Computed values

When 4Hb-tantalum disulfide is calculated with LDA, the DOS within ~0.4 eV of EF is 0.500 states/eV per atom.